Calculated properties

| formula | space group | case | method | computed band gap [eV] | observed |
|---|---|---|---|---|---|
| In$_2$AlP$_2$Sb | Imm2 | (001) in-plane biaxial strain of -1% | PBE0 | 1.78 | - |
| Be$_2$Ti | Fd$\bar{3}$m | under 9 GPa pressure | PW91 | 0.00 | Be2Ti (Fd-3m) at ambient pressure: band gap 0 eV (a metal, no gap) |